{"formula": "diamond(111), with one H on each top C atom, after adsorbing 2.3 HF per nm²", "case": "A = 0.88 nm² per surface cell", "xc": "r²SCAN+rVV10", "remark": "a rebuilt layer, which a real surface needn't reach; from a provisional projection", "mean ICOHP of the intact C–C back bonds before modification, for surface C bonded to 1 F of the added atoms [eV]": -10.78, "back-bond strength as mean ICOHP after modification, intact C–C bonds of surface C bonded to 1 added F [eV]": -10.42}